Calculated properties

We ran r²SCAN+rVV10 shifted to the HSE06 gap on LiIn2PuBr6 in R-3, No. 148 and found that its photon energy hν at the 1 per micron onset of direct absorption is 3.19 eV, its computed onset energy in excess of the band gap Eg is 0.29 eV, its photon energy hν at the 10 per micron onset of direct absorption is 5.17 eV, its absorption coefficient at 589 nm from direct transitions is 0.00 per μm and its limiting efficiency of a 0.5-micrometre-thick solar cell based on the direct absorption spectrum is 1.3 %.
When UPCl10 in P-1 is calculated with r²SCAN+rVV10 shifted to the HSE06 gap, the photon energy hν at the 1 per micron onset of direct absorption is 5.02 eV, the computed onset energy in excess of the band gap Eg is 1.25 eV, the photon energy hν at the 10 per micron onset of direct absorption is 5.14 eV, the absorption coefficient at 589 nm from direct transitions is 0.00 per μm and the limiting efficiency of a 0.5-micrometre-thick solar cell based on the direct absorption spectrum is 0.0 %.